Relaxed structures from a DFT study of these cases, among others:
- the reaction GaBr2* + F* + HBr(g) → GaBr3* + HF(g) at a top Ga atom (originally bonded to 6 F) on GaF3(01-12) at its sixfold site
- the reaction GaBr3* → Ga vacancy + GaBr3(g) at a top Ga atom (originally bonded to 6 F) on GaF3(01-12) at its sixfold site
- the reaction Ga* + 3 F* → Ga vacancy + GaF3(g) at a top Ga atom (originally bonded to 6 F) on GaF3(01-12) at its sixfold site
- the reaction Ga* + 3 F* + 3 HBr(g) → Ga vacancy + GaBr3(g) + 3 HF(g) at a top Ga atom (originally bonded to 6 F) on GaF3(01-12) at its sixfold site
- the vacancy left by removing a top Ga atom (originally bonded to 6 F) and 3 F on GaF3(01-12) at its sixfold site
- the etch reaction GaF3(s) + 3 HBr(g) → GaBr3(g) + 3 HF(g) of bulk GaF3 (R-3c)
- gaseous GaBr3
- the reaction GaBr2* + F* + SiBr4(g) → GaBr3* + SiFBr3(g) at a top Ga atom (originally bonded to 6 F) on GaF3(01-12) at its sixfold site

They can include metastable forms and reference structures, such as a clean host or a free molecule. Learned potentials proposed many of the starting structures, and made any amorphous part.

A slab (Br3F141Ga48), relaxed in r2SCAN+rVV10 with the first 56 atoms held:
192
Lattice="14.2072 0 0 0.9766 14.1736 0 0 0 30" pbc="T T F"
F 6.819 0.623 6
F 13.922 0.623 6
F 3.511 4.167 6.001
F 10.614 4.166 6
F 7.306 7.71 6
F 14.411 7.71 6
F 3.999 11.253 6
F 11.103 11.253 6
F 2.131 0.551 7.268
F 9.235 0.551 7.268
F 4.355 1.89 7.332
F 11.459 1.89 7.331
F 5.927 4.095 7.269
F 13.031 4.095 7.268
F 1.047 5.433 7.332
F 8.151 5.433 7.331
F 2.62 7.638 7.269
F 9.723 7.638 7.268
F 4.843 8.977 7.332
F 11.947 8.977 7.331
F 6.415 11.182 7.269
F 13.519 11.181 7.269
F 1.536 12.52 7.332
F 8.639 12.52 7.331
Ga 0.254 0.226 7.605
Ga 7.357 0.226 7.605
Ga 4.05 3.77 7.606
Ga 11.153 3.77 7.605
Ga 0.742 7.313 7.606
Ga 7.846 7.313 7.605
Ga 4.538 10.857 7.606
Ga 11.642 10.857 7.605
Ga 3.792 0.278 8.02
Ga 10.896 0.278 8.02
Ga 0.484 3.821 8.02
Ga 7.588 3.821 8.02
Ga 4.28 7.365 8.02
Ga 11.384 7.365 8.02
Ga 0.973 10.908 8.02
Ga 8.076 10.908 8.02
F 7.137 2.047 8.249
F 14.241 2.047 8.249
F 2.252 3.317 8.225
F 9.355 3.317 8.225
F 3.829 5.591 8.25
F 10.933 5.591 8.249
F 6.048 6.86 8.226
F 13.151 6.86 8.225
F 7.626 9.134 8.249
F 14.729 9.134 8.25
F 2.74 10.403 8.226
F 9.844 10.403 8.225
F 4.318 12.678 8.249
F 11.421 12.678 8.249
F 6.536 13.947 8.225
F 13.639 13.947 8.225
F 4.556 3.432 9.466
F 11.673 3.455 9.475
F 1.222 7.021 9.497
F 8.381 6.995 9.473
F 5.037 10.545 9.481
F 12.16 10.537 9.465
F 1.755 14.083 9.46
F 8.871 14.071 9.458
F 3.378 0.876 9.685
F 10.528 0.89 9.71
F 7.232 4.42 9.71
F 14.32 4.429 9.709
F 3.941 7.921 9.731
F 11.03 7.965 9.719
F 7.705 11.508 9.71
F 14.795 11.539 9.696
F 6.282 7.977 10.835
F 10.047 11.526 10.845
F 5.279 12.838 10.818
F 5.78 0.873 10.854
F 12.878 0.922 10.852
F 8.138 2.234 10.893
F 1.016 2.267 10.859
F 2.47 4.448 10.911
F 9.566 4.415 10.903
F 4.806 5.728 10.862
F 11.908 5.797 10.899
F 8.62 9.322 10.908
F 1.477 9.354 10.888
F 2.948 11.55 10.899
F 12.405 12.887 10.87
F 13.36 7.991 10.952
Ga 0.474 0.492 11.2
Ga 7.592 0.453 11.203
Ga 4.269 3.993 11.239
Ga 11.382 4.017 11.225
Ga 8.045 7.548 11.234
Ga 11.844 11.109 11.211
Ga 0.972 7.574 11.291
Ga 4.743 11.073 11.274
Ga 4.019 0.429 11.398
Ga 1.188 11.134 11.449
Ga 11.147 0.483 11.475
Ga 0.723 4.041 11.476
Ga 7.816 4.012 11.481
Ga 4.545 7.52 11.535
Ga 11.608 7.577 11.501
Ga 8.306 11.095 11.474
F 3.678 2.251 11.744
F 9.344 0.048 11.826
F 2.21 0.059 11.829
F 6.028 3.555 11.793
F 13.127 3.6 11.841
F 7.539 5.828 11.847
F 2.704 7.11 11.814
F 9.802 7.149 11.848
F 4.201 9.377 11.819
F 6.514 10.674 11.834
F 13.583 10.712 11.819
F 8.031 12.929 11.834
F 15.091 12.977 11.819
F 10.85 2.307 11.857
F 14.601 5.845 11.854
F 11.304 9.408 11.851
F 7.264 1.058 12.99
F 0.135 1.189 12.971
F 10.999 4.654 13
F 7.689 8.16 13.044
F 11.453 11.768 12.978
F 3.997 4.436 13.108
F 0.677 8.187 13.082
F 4.464 11.723 13.072
F 5.546 14.053 13.103
F 11.72 0.155 13.234
F 1.308 3.696 13.242
F 5.107 7.097 13.162
F 8.86 10.782 13.236
F 1.692 10.855 13.198
F 8.209 3.658 13.302
F 12.091 7.247 13.286
F 5.094 2.132 13.772
F 3.061 8.38 14.341
F 9.652 1.075 14.41
F 13.41 4.619 14.409
F 1.587 6.062 14.369
F 5.288 9.573 14.362
F 6.794 11.792 14.416
F 13.808 11.765 14.385
F 2.076 13.2 14.418
F 2.601 1.127 14.463
F 12.031 2.479 14.497
F 8.466 5.929 14.484
F 12.401 9.567 14.488
F 9.231 13.076 14.482
Ga 0.734 0.805 14.643
F 9.986 8.006 14.643
Ga 7.877 0.68 14.661
Ga 4.48 3.592 14.693
Ga 11.613 4.269 14.675
Ga 12.024 11.363 14.664
Ga 4.437 0.65 14.818
Ga 8.159 7.761 14.756
Ga 1.285 7.859 14.837
Ga 5.025 11.405 14.841
F 6.089 4.367 14.922
Ga 1.01 4.369 15.03
Ga 1.384 11.434 15.011
Ga 11.442 0.703 15.083
Ga 11.895 7.78 15.136
Ga 8.553 11.329 15.076
Ga 8.087 4.158 15.163
F 3.212 10.975 15.208
F 6.191 0.22 15.348
F 9.955 3.776 15.325
F 13.306 0.347 15.377
F 0.677 2.46 15.435
F 2.931 4.125 15.445
F 13.757 7.38 15.373
F 8.024 9.511 15.391
F 0.913 9.617 15.375
F 10.399 10.893 15.395
F 11.905 13.039 15.44
F 7.668 2.299 15.508
F 11.461 5.904 15.494
F 4.806 13.209 15.501
Ga 4.388 8.588 15.713
F 4.399 2.121 16.014
Br 6.272 7.114 16.185
F 1.098 12.047 16.622
F 11.046 1.26 16.686
F 0.645 4.859 16.663
F 8.215 11.927 16.682
F 7.912 4.691 16.815
F 11.587 8.35 16.751
Br 2.651 7.538 17.035
Br 5.228 10.439 17.146

A slab (Br3F141Ga48), relaxed in r2SCAN+rVV10 with the first 56 atoms held:
192
Lattice="14.2072 0 0 0.9766 14.1736 0 0 0 30" pbc="T T F"
F 6.819 0.623 6
F 13.922 0.623 6
F 3.511 4.167 6.001
F 10.614 4.166 6
F 7.306 7.71 6
F 14.411 7.71 6
F 3.999 11.253 6
F 11.103 11.253 6
F 2.131 0.551 7.268
F 9.235 0.551 7.268
F 4.355 1.89 7.332
F 11.459 1.89 7.331
F 5.927 4.095 7.269
F 13.031 4.095 7.268
F 1.047 5.433 7.332
F 8.151 5.433 7.331
F 2.62 7.638 7.269
F 9.723 7.638 7.268
F 4.843 8.977 7.332
F 11.947 8.977 7.331
F 6.415 11.182 7.269
F 13.519 11.181 7.269
F 1.536 12.52 7.332
F 8.639 12.52 7.331
Ga 0.254 0.226 7.605
Ga 7.357 0.226 7.605
Ga 4.05 3.77 7.606
Ga 11.153 3.77 7.605
Ga 0.742 7.313 7.606
Ga 7.846 7.313 7.605
Ga 4.538 10.857 7.606
Ga 11.642 10.857 7.605
Ga 3.792 0.278 8.02
Ga 10.896 0.278 8.02
Ga 0.484 3.821 8.02
Ga 7.588 3.821 8.02
Ga 4.28 7.365 8.02
Ga 11.384 7.365 8.02
Ga 0.973 10.908 8.02
Ga 8.076 10.908 8.02
F 7.137 2.047 8.249
F 14.241 2.047 8.249
F 2.252 3.317 8.225
F 9.355 3.317 8.225
F 3.829 5.591 8.25
F 10.933 5.591 8.249
F 6.048 6.86 8.226
F 13.151 6.86 8.225
F 7.626 9.134 8.249
F 14.729 9.134 8.25
F 2.74 10.403 8.226
F 9.844 10.403 8.225
F 4.318 12.678 8.249
F 11.421 12.678 8.249
F 6.536 13.947 8.225
F 13.639 13.947 8.225
F 11.677 3.445 9.458
F 4.56 3.471 9.487
F 1.278 6.991 9.465
F 8.347 7.004 9.487
F 5.058 10.521 9.464
F 12.169 10.528 9.458
F 1.755 14.072 9.458
F 8.858 14.07 9.455
F 3.418 0.885 9.708
F 10.519 0.883 9.706
F 7.21 4.423 9.708
F 14.315 4.446 9.696
F 11.013 7.965 9.711
F 7.69 11.506 9.704
F 14.802 11.514 9.704
F 3.969 7.908 9.758
F 5.764 0.889 10.849
F 12.871 0.888 10.849
F 1.007 2.245 10.839
F 8.127 2.237 10.843
F 9.565 4.431 10.847
F 13.371 7.977 10.848
F 10.057 11.515 10.819
F 2.472 4.44 10.895
F 11.918 5.789 10.864
F 1.509 9.325 10.863
F 8.595 9.316 10.911
F 2.953 11.506 10.853
F 5.294 12.868 10.854
F 12.401 12.874 10.862
F 4.831 5.788 10.986
F 6.26 7.966 10.975
Ga 0.469 0.47 11.206
Ga 7.572 0.47 11.2
Ga 11.363 4.013 11.207
Ga 0.969 7.555 11.214
Ga 4.756 11.089 11.211
Ga 11.854 11.098 11.206
Ga 4.271 4.007 11.26
Ga 8.07 7.538 11.263
Ga 0.706 4.021 11.445
Ga 4.027 0.465 11.472
Ga 11.128 0.474 11.471
Ga 7.825 4.001 11.468
Ga 11.634 7.56 11.478
Ga 1.203 11.102 11.463
Ga 8.313 11.111 11.457
Ga 4.533 7.548 11.618
F 2.216 0.055 11.818
F 9.319 0.05 11.816
F 10.83 2.302 11.83
F 6.025 3.563 11.825
F 13.106 3.595 11.803
F 7.538 5.82 11.848
F 0.421 5.851 11.821
F 9.828 7.13 11.835
F 11.331 9.387 11.838
F 6.504 10.682 11.821
F 13.602 10.679 11.81
F 0.913 12.931 11.822
F 8.005 12.941 11.81
F 3.728 2.291 11.854
F 2.709 7.148 11.876
F 4.227 9.39 11.886
F 0.11 1.102 12.973
F 7.203 1.111 12.961
F 11.016 4.654 12.975
F 0.578 8.186 12.985
F 11.497 11.733 12.974
F 4.395 11.753 12.97
F 3.955 4.63 13.057
F 7.705 8.115 13.071
F 4.553 0.084 13.227
F 11.673 0.126 13.218
F 1.18 3.647 13.184
F 8.371 3.631 13.213
F 12.205 7.221 13.229
F 1.728 10.734 13.206
F 8.911 10.828 13.178
F 5.019 7.275 13.45
F 9.6 1.058 14.429
F 4.963 2.359 14.379
F 11.989 2.432 14.43
F 8.682 5.938 14.415
F 1.523 5.963 14.429
F 10.133 8.117 14.389
F 6.776 11.723 14.357
F 13.86 11.666 14.417
F 1.999 13.047 14.414
F 9.206 13.106 14.393
F 2.482 0.924 14.502
F 6.29 4.589 14.466
F 13.383 4.573 14.509
F 2.936 8.117 14.483
F 12.464 9.53 14.51
Ga 7.799 0.711 14.643
F 5.369 9.576 14.613
Ga 0.663 0.666 14.663
Ga 4.489 4.095 14.74
Ga 11.582 4.223 14.661
Ga 1.131 7.756 14.672
Ga 8.377 7.781 14.746
Ga 12.068 11.337 14.667
Ga 4.991 11.396 14.658
Ga 8.592 11.396 15.031
Ga 4.319 0.665 15.084
Ga 11.392 0.688 15.076
F 2.743 3.463 15.093
Ga 0.986 4.157 15.052
Ga 8.097 4.205 15.06
Ga 11.89 7.754 15.093
Ga 1.439 11.298 15.055
F 6.171 0.198 15.336
F 9.953 3.744 15.34
F 8.186 9.593 15.257
F 3.306 10.942 15.254
F 13.23 0.203 15.358
F 0.45 2.328 15.419
F 7.608 2.359 15.411
F 11.405 5.906 15.41
F 13.724 7.305 15.42
Ga 4.631 7.963 15.393
F 0.97 9.451 15.399
F 10.437 10.917 15.378
F 11.911 13.018 15.42
F 4.845 13.013 15.512
Br 4.055 5.652 16.415
Br 6.874 7.382 16.461
F 8.198 11.98 16.625
F 11.051 1.274 16.678
F 4.04 1.361 16.657
F 7.833 4.619 16.733
F 0.793 4.733 16.684
F 11.455 8.29 16.693
F 1.114 11.848 16.675
Br 3.855 8.883 17.393

A slab (Br3F141Ga48), relaxed in r2SCAN+rVV10 with the first 56 atoms held:
192
Lattice="14.2072 0 0 0.9766 14.1736 0 0 0 30" pbc="T T F"
F 6.819 0.623 6
F 13.922 0.623 6
F 3.511 4.167 6.001
F 10.614 4.166 6
F 7.306 7.71 6
F 14.411 7.71 6
F 3.999 11.253 6
F 11.103 11.253 6
F 2.131 0.551 7.268
F 9.235 0.551 7.268
F 4.355 1.89 7.332
F 11.459 1.89 7.331
F 5.927 4.095 7.269
F 13.031 4.095 7.268
F 1.047 5.433 7.332
F 8.151 5.433 7.331
F 2.62 7.638 7.269
F 9.723 7.638 7.268
F 4.843 8.977 7.332
F 11.947 8.977 7.331
F 6.415 11.182 7.269
F 13.519 11.181 7.269
F 1.536 12.52 7.332
F 8.639 12.52 7.331
Ga 0.254 0.226 7.605
Ga 7.357 0.226 7.605
Ga 4.05 3.77 7.606
Ga 11.153 3.77 7.605
Ga 0.742 7.313 7.606
Ga 7.846 7.313 7.605
Ga 4.538 10.857 7.606
Ga 11.642 10.857 7.605
Ga 3.792 0.278 8.02
Ga 10.896 0.278 8.02
Ga 0.484 3.821 8.02
Ga 7.588 3.821 8.02
Ga 4.28 7.365 8.02
Ga 11.384 7.365 8.02
Ga 0.973 10.908 8.02
Ga 8.076 10.908 8.02
F 7.137 2.047 8.249
F 14.241 2.047 8.249
F 2.252 3.317 8.225
F 9.355 3.317 8.225
F 3.829 5.591 8.25
F 10.933 5.591 8.249
F 6.048 6.86 8.226
F 13.151 6.86 8.225
F 7.626 9.134 8.249
F 14.729 9.134 8.25
F 2.74 10.403 8.226
F 9.844 10.403 8.225
F 4.318 12.678 8.249
F 11.421 12.678 8.249
F 6.536 13.947 8.225
F 13.639 13.947 8.225
F 4.555 3.444 9.478
F 11.673 3.447 9.462
F 1.266 6.992 9.465
F 8.373 7.001 9.477
F 5.059 10.535 9.463
F 12.17 10.532 9.461
F 1.751 14.073 9.462
F 8.858 14.074 9.459
F 3.413 0.872 9.713
F 10.517 0.884 9.707
F 7.207 4.422 9.707
F 14.308 4.442 9.698
F 3.956 7.922 9.744
F 11.029 7.969 9.715
F 7.693 11.513 9.703
F 14.806 11.516 9.706
F 0.999 2.245 10.846
F 10.059 11.524 10.825
F 5.758 0.886 10.853
F 12.866 0.89 10.855
F 8.12 2.243 10.856
F 2.462 4.432 10.89
F 9.559 4.432 10.854
F 4.821 5.76 10.884
F 11.914 5.793 10.874
F 6.285 7.98 10.879
F 13.38 7.981 10.891
F 1.503 9.333 10.869
F 8.614 9.325 10.909
F 2.953 11.52 10.869
F 5.286 12.864 10.894
F 12.399 12.88 10.868
Ga 0.464 0.471 11.209
Ga 7.567 0.474 11.203
Ga 4.269 4.012 11.245
Ga 11.358 4.017 11.209
Ga 8.064 7.548 11.247
Ga 0.985 7.552 11.222
Ga 4.755 11.076 11.22
Ga 11.855 11.102 11.208
Ga 0.702 4.023 11.448
Ga 4.02 0.47 11.48
Ga 11.123 0.479 11.473
Ga 7.814 4.012 11.47
Ga 11.631 7.565 11.487
Ga 1.206 11.105 11.468
Ga 8.313 11.114 11.455
Ga 4.56 7.528 11.571
F 2.209 0.061 11.832
F 9.314 0.058 11.823
F 10.826 2.307 11.836
F 6.018 3.572 11.835
F 13.1 3.598 11.809
F 0.416 5.849 11.831
F 7.537 5.831 11.841
F 9.823 7.144 11.841
F 11.331 9.393 11.844
F 6.51 10.68 11.822
F 13.603 10.687 11.818
F 0.91 12.934 11.831
F 8.006 12.943 11.816
F 3.729 2.297 11.855
F 2.71 7.14 11.85
F 4.228 9.388 11.855
F 0.098 1.102 12.979
F 7.192 1.115 12.967
F 3.942 4.641 13.047
F 11.001 4.659 12.98
F 0.657 8.19 13.014
F 4.392 11.698 13.009
F 11.492 11.74 12.977
F 7.699 8.132 13.062
F 4.545 0.109 13.242
F 11.662 0.137 13.228
F 1.186 3.642 13.189
F 8.343 3.65 13.227
F 12.189 7.229 13.246
F 1.733 10.754 13.223
F 8.903 10.832 13.185
F 5.063 7.208 13.268
F 9.583 1.059 14.443
F 4.937 2.404 14.437
F 1.563 5.959 14.418
F 8.627 5.956 14.443
F 6.748 11.671 14.371
F 13.852 11.669 14.419
F 9.18 13.108 14.41
F 2.47 0.958 14.502
F 11.977 2.442 14.454
F 6.265 4.63 14.504
F 13.376 4.584 14.472
F 10.11 8.093 14.462
F 12.457 9.534 14.509
F 2.006 13.058 14.454
Ga 7.781 0.716 14.649
Ga 0.656 0.681 14.669
Ga 4.47 4.166 14.74
Ga 11.574 4.235 14.663
Ga 1.19 7.745 14.7
Ga 8.327 7.788 14.745
Ga 12.057 11.336 14.668
Ga 4.967 11.368 14.705
F 3.04 8.05 14.758
F 5.318 9.53 14.872
Ga 0.967 4.174 15.042
Ga 8.578 11.389 15.03
Ga 4.302 0.683 15.094
Ga 11.38 0.689 15.083
F 2.744 3.527 15.134
Ga 8.077 4.206 15.074
Ga 11.903 7.755 15.108
Ga 1.424 11.308 15.068
F 6.153 0.208 15.348
F 9.937 3.764 15.339
F 8.149 9.585 15.258
F 3.285 10.928 15.328
F 13.222 0.216 15.365
F 0.448 2.345 15.424
F 7.591 2.365 15.419
F 11.418 5.905 15.437
F 13.753 7.307 15.403
F 1.005 9.445 15.404
F 10.422 10.913 15.375
F 11.9 13.016 15.423
F 4.833 13.013 15.507
Ga 4.587 8.067 15.897
Br 4.05 5.658 16.539
Br 6.899 7.401 16.582
F 8.182 11.945 16.634
F 3.998 1.324 16.685
F 11.035 1.263 16.689
F 7.82 4.625 16.747
F 0.743 4.773 16.663
F 11.527 8.303 16.718
F 1.066 11.833 16.69
Br 3.799 9.016 17.808

A slab (Br3F141Ga48), relaxed in r2SCAN+rVV10 with the first 56 atoms held:
192
Lattice="14.2072 0 0 0.9766 14.1736 0 0 0 30" pbc="T T F"
F 6.819 0.623 6
F 13.922 0.623 6
F 3.511 4.167 6.001
F 10.614 4.166 6
F 7.306 7.71 6
F 14.411 7.71 6
F 3.999 11.253 6
F 11.103 11.253 6
F 2.131 0.551 7.268
F 9.235 0.551 7.268
F 4.355 1.89 7.332
F 11.459 1.89 7.331
F 5.927 4.095 7.269
F 13.031 4.095 7.268
F 1.047 5.433 7.332
F 8.151 5.433 7.331
F 2.62 7.638 7.269
F 9.723 7.638 7.268
F 4.843 8.977 7.332
F 11.947 8.977 7.331
F 6.415 11.182 7.269
F 13.519 11.181 7.269
F 1.536 12.52 7.332
F 8.639 12.52 7.331
Ga 0.254 0.226 7.605
Ga 7.357 0.226 7.605
Ga 4.05 3.77 7.606
Ga 11.153 3.77 7.605
Ga 0.742 7.313 7.606
Ga 7.846 7.313 7.605
Ga 4.538 10.857 7.606
Ga 11.642 10.857 7.605
Ga 3.792 0.278 8.02
Ga 10.896 0.278 8.02
Ga 0.484 3.821 8.02
Ga 7.588 3.821 8.02
Ga 4.28 7.365 8.02
Ga 11.384 7.365 8.02
Ga 0.973 10.908 8.02
Ga 8.076 10.908 8.02
F 7.137 2.047 8.249
F 14.241 2.047 8.249
F 2.252 3.317 8.225
F 9.355 3.317 8.225
F 3.829 5.591 8.25
F 10.933 5.591 8.249
F 6.048 6.86 8.226
F 13.151 6.86 8.225
F 7.626 9.134 8.249
F 14.729 9.134 8.25
F 2.74 10.403 8.226
F 9.844 10.403 8.225
F 4.318 12.678 8.249
F 11.421 12.678 8.249
F 6.536 13.947 8.225
F 13.639 13.947 8.225
F 4.557 3.432 9.466
F 11.673 3.455 9.475
F 1.222 7.021 9.497
F 8.381 6.995 9.472
F 5.037 10.546 9.481
F 12.16 10.538 9.465
F 1.755 14.083 9.46
F 8.872 14.072 9.458
F 3.379 0.876 9.685
F 10.528 0.891 9.71
F 7.232 4.42 9.71
F 14.32 4.429 9.709
F 3.941 7.922 9.731
F 11.03 7.966 9.719
F 7.705 11.508 9.709
F 14.795 11.54 9.696
F 6.282 7.978 10.834
F 10.047 11.526 10.845
F 5.28 12.838 10.818
F 5.78 0.873 10.854
F 12.878 0.922 10.852
F 8.138 2.235 10.893
F 1.016 2.268 10.859
F 2.471 4.448 10.911
F 9.566 4.415 10.903
F 4.806 5.728 10.861
F 11.908 5.797 10.899
F 8.62 9.322 10.907
F 1.477 9.354 10.888
F 2.948 11.55 10.898
F 12.405 12.887 10.87
F 13.36 7.992 10.951
Ga 0.474 0.492 11.2
Ga 7.592 0.454 11.203
Ga 4.269 3.994 11.239
Ga 11.382 4.018 11.225
Ga 8.045 7.549 11.234
Ga 11.844 11.11 11.211
Ga 0.973 7.574 11.29
Ga 4.743 11.073 11.274
Ga 4.02 0.43 11.398
Ga 1.188 11.135 11.449
Ga 11.147 0.483 11.475
Ga 0.724 4.042 11.476
Ga 7.816 4.012 11.48
Ga 4.545 7.521 11.535
Ga 11.608 7.577 11.5
Ga 8.306 11.096 11.474
F 3.678 2.251 11.744
F 9.344 0.049 11.826
F 2.21 0.059 11.829
F 6.028 3.556 11.793
F 13.127 3.601 11.841
F 7.539 5.829 11.846
F 2.704 7.11 11.814
F 9.802 7.15 11.847
F 4.201 9.378 11.819
F 6.515 10.675 11.834
F 13.584 10.713 11.819
F 8.031 12.93 11.834
F 15.092 12.978 11.819
F 10.85 2.308 11.857
F 14.601 5.846 11.854
F 11.304 9.408 11.851
F 7.264 1.058 12.99
F 0.135 1.189 12.971
F 10.999 4.655 12.999
F 7.688 8.161 13.043
F 11.453 11.769 12.978
F 3.998 4.437 13.108
F 0.677 8.187 13.081
F 4.464 11.723 13.072
F 5.547 14.054 13.103
F 11.72 0.156 13.234
F 1.309 3.697 13.242
F 5.107 7.097 13.161
F 8.861 10.783 13.236
F 1.693 10.856 13.198
F 8.21 3.659 13.302
F 12.091 7.247 13.285
F 5.095 2.133 13.772
F 3.061 8.38 14.341
F 9.652 1.076 14.41
F 13.411 4.62 14.408
F 1.587 6.062 14.369
F 5.288 9.573 14.362
F 6.794 11.792 14.417
F 13.808 11.766 14.385
F 2.076 13.2 14.418
F 2.601 1.127 14.462
F 12.032 2.48 14.496
F 8.466 5.93 14.482
F 12.401 9.567 14.488
F 9.232 13.077 14.483
Ga 0.735 0.805 14.642
F 9.986 8.006 14.643
Ga 7.878 0.681 14.66
Ga 4.482 3.593 14.692
Ga 11.613 4.269 14.674
Ga 12.025 11.363 14.663
Ga 4.438 0.651 14.818
Ga 8.159 7.762 14.755
Ga 1.285 7.86 14.836
Ga 5.026 11.406 14.841
F 6.09 4.367 14.923
Ga 1.011 4.369 15.03
Ga 1.385 11.434 15.011
Ga 11.443 0.704 15.083
Ga 11.895 7.781 15.136
Ga 8.553 11.33 15.075
Ga 8.088 4.16 15.162
F 3.212 10.975 15.208
F 6.192 0.221 15.348
F 9.956 3.776 15.324
F 13.307 0.348 15.377
F 0.677 2.461 15.435
F 2.931 4.126 15.445
F 13.757 7.381 15.373
F 8.024 9.511 15.389
F 0.913 9.617 15.374
F 10.4 10.893 15.394
F 11.906 13.04 15.439
F 7.668 2.3 15.507
F 11.462 5.904 15.493
F 4.807 13.21 15.5
Ga 4.388 8.589 15.713
F 4.399 2.121 16.013
Br 6.273 7.115 16.184
F 1.098 12.046 16.622
F 11.046 1.259 16.686
F 0.645 4.858 16.663
F 8.218 11.925 16.684
F 7.916 4.696 16.814
F 11.585 8.35 16.751
Br 2.652 7.539 17.036
Br 5.228 10.44 17.146
